Simulation summary

## Ti2N (P42/mnm), Pd on N's site, rich limits set by the pure elements or spontaneous vacancies, ignoring other compounds
PBEsol on r2SCAN geometries results
remark: not checked against measurements
heat of solution of bulk palladium at the Ti-rich limit: 2.98 eV
heat of solution of bulk palladium at the N-rich limit: 7.40 eV

## ordered Hf0.5Zr0.5O2 (Pc), W substitutional on Hf complexed with an Al substitutional on Hf, polar orthorhombic phase, Hf and Zr in alternate (001) planes, charge +1, atom: Al with 6 O at 1.89 to 2.14 Å, part of the defect
PBEsol ΔSCF on r2SCAN geometries results
remark: such values missed their lab check, which had only other elements
Al 2p BE shift referenced to the aluminum-on-hafnium defect with charge -1: 0.08 eV

## non-crystalline In-Zn oxide of metal composition In:Zn = 2:1, O atom (bonded to 4 In; 3.68 Å from the defect) at interstitial H (charge +1; as a hydroxyl; nearest metals Zn at 2.4 Å, Zn at 2.5 Å, Zn at 2.5 Å, In at 2.8 Å and Zn at 2.9 Å)
HSE06 on r2SCAN geometries results
remark: such values missed their lab check; a learned potential made the glass
¹⁷O QCC (C_Q): 2.81 MHz

## cubic Sc2O3, Zr substitutional on Sc complexed with a N substitutional on O, charge -2, C1 symmetry, local vibrational mode: the only one
HSE06 at r2SCAN's lattice results
remark: its lab check passed, but had no case like this; may lie within the host's longitudinal optical band
harmonic vibrational frequency: 731 cm-1

## NbSi2 (P6222), free-standing 0.22 nm thick (0001) film, 1 monolayer, 300 K, transport along [10-10]
r2SCAN results
remark: not checked against measurements; magnetic here, unlike the bulk, perhaps spuriously; another spin state competes
width-normalised Sharvin conductance G_Sh/W: 4.12 G₀/nm
conductance per unit cross-section in the ballistic limit: 1.45 ×10¹⁵ S/m²
specific ballistic conductance (G/A) divided by its bulk value: 4.22
conductivity normalised by its bulk value at the same constant τ: 6.27
majority-spin fraction of the ballistic conductance: 29 %

## amorphous In-Ga-Zn-O (In:Ga:Zn = 1:1:2), H atom (neighbours Zn at 1.77 Å (which has 3 O), In at 1.93 Å (4 O); nearest O at 2.65 and 2.70 Å) at an O vacancy holding one H (charge 0; as H on metal; the missing O was bonded to 2 In and 2 Zn; nearest metals In at 2.0 Å, Zn at 2.1 Å, In at 2.2 Å, Zn at 2.2 Å and Zn at 3.5 Å)
r2SCAN results
remark: not checked against measurements; a learned potential made the glass; this form is never the stable one in HSE06
one-third of the trace of the ¹H hyperfine tensor: 107 MHz
principal hyperfine parameter A_ii of ¹H (smallest in magnitude): 102 MHz
¹H HFCC (intermediate-magnitude principal component): 104 MHz
strongest principal hyperfine coupling to the hydrogen-1 nucleus: 117 MHz

## monoclinic HfO2 (P21/c), N substitutional on O complexed with a Ca substitutional on Hf, net charge +2, electron spin 1/2, host O site with 3 bonds to Hf averaging 2.08 Å, symmetry close to C1
r2SCAN on HSE06 geometries results
net spin magnetization summed over all Ca sites: 0.00 electrons
net spin magnetization summed over all Hf sites: 0.03 electrons
net spin magnetization summed over all N sites: 0.61 electrons
net spin magnetization summed over all O sites: 0.36 electrons

## amorphous In-Ga-Zn-O (In:Ga:Zn = 1:4:1), O atom (of a hydroxyl; neighbours Ga at 1.92 Å (which has 5 O), Ga at 1.92 Å (5 O); H at 0.973 Å; 0.97 Å from the defect) at an O vacancy holding two H (charge +2; as one H on metal and a hydroxyl; the missing O was bonded to 2 Ga and 1 Zn; nearest metals Ga at 1.8 Å, Ga at 1.9 Å, Zn at 2.6 Å, Ga at 2.9 Å and Ga at 3.7 Å)
HSE06 on r2SCAN geometries results
remark: such values missed their lab check; a learned potential made the glass
¹⁷O QCC (C_Q): 7.22 MHz
electric-field-gradient (EFG) asymmetry η: 0.50

## monoclinic ZrO2 (P21/c), Ca on Zr's site next to a vacancy of O, charge -1, spin 1/2, on the O site with 3 Zr at a mean 2.09 Å, about C1 symmetry, nucleus: Zr with 6 O at 2.04 to 2.26 Å, with the most spin
HSE06 results
remark: not checked against measurements
C_Q(⁹¹Zr): -48.2 MHz
EFG asymmetry (V_xx − V_yy)/V_zz: 0.54

## Ge, Li at an interstitial site complexed with a substitutional Ga impurity, charge-state-specific ground-state geometry
DD-r2SCAN results
relaxation volume in charge state 0: 7.5 Å3
slope of the defect formation energy versus biaxial strain in the (001) plane (tensile positive) for charge state 0: -45 meV/%
rate of change of the formation energy with uniaxial-stress tensile strain along [110], q = 0, lowest value over orientations: -24 meV/%
highest slope of formation energy vs. tensile strain among defect orientations, uniaxial stress along [110], charge 0: -20 meV/%

## GaN, H at an interstitial site complexed with a Ca substitutional on Ga, charge +1, spin 1/2, about C1 symmetry, nucleus: Ca with 4 N at 2.20 to 2.28 Å, part of the defect, 2.28 Å from the atom with the most spin
HSE06 results
⁴³Ca quadrupolar coupling constant C_Q: -3.49 MHz
EFG asymmetry (V_xx − V_yy)/V_zz: 0.20
local spin population from Voronoi analysis: 0.043 electrons
PAW-sphere s spin population of the atom: 0.008 electrons
l = 1 component of the spin population in the atom's PAW sphere: 0.009 electrons
N_d↑ − N_d↓ in the atom's PAW sphere: 0.027 electrons

## adsorbate-free RuO2(110), ordered monolayer of the thiol C12H26S (R-SH → RS* + H*, R = dodecyl, H* on a surface anion), coverage 2.55 molecules nm⁻², 1 per surface cell
rev-vdW-DF2 results
remark: not checked against measurements; r2SCAN+rVV10's magnetism here may be an artefact; without spin, though the layer may be magnetic
grafting energy per molecule from the vapour onto the ungrafted surface (favourable when negative): -3.24 eV
ΔE_rxn per unit area (vs uncoated surface + gas, negative if exothermic): -8.3 eV/nm²

## non-crystalline Ga-Zn oxide of metal composition Ga:Zn = 1:1, O atom (bonded to 2 Ga and 1 Zn; 3.99 Å from the defect) at interstitial H (charge -1; as H on metal; nearest metals Zn at 1.6 Å, Zn at 1.6 Å, Ga at 2.7 Å, Ga at 3.0 Å and Ga at 3.4 Å)
LAK on r2SCAN geometries results
remark: such values missed their lab check; a learned potential made the glass; usually not the lowest form at this charge; includes a lasting rearrangement of the glass
¹⁷O QCC (C_Q): 4.72 MHz

## alpha-quartz GeO2 (P3121), Y on Ge's site, net spin 2 μB at charge +1 and 1 μB at charge 0
HSE06 results
remark: it has rearranged away from the named sites; the same atoms are lower as another defect; the spin is unsure
configuration-coordinate difference ΔQ between the q = +1 and q = 0 equilibrium geometries: 11.20 amu^½ Å
largest atomic displacement between the +1 and 0 charge states: 0.84 angstrom

## β-Si3N4, Os substitutional on Si, charge +1, spin 1/2, about Cs symmetry, nucleus: Si with 4 N at 1.71 to 1.73 Å, 3.02 Å from the atom with the most spin, mean of 2 alike
DD-PBE0 on HSE06 geometries results
local spin population from Voronoi analysis: 0.005 electrons

## ZrSiO4 (I41/amd), vacancy of O, charge +1, spin 1/2, about Cs symmetry, nucleus: Zr with 7 O at 2.03 to 2.27 Å, 3.78 Å from the atom with the most spin
r2SCAN on HSE06 geometries results
remark: this charge is never the stable one
C_Q(⁹¹Zr): -53.9 MHz
local spin population from Voronoi analysis: 0.073 electrons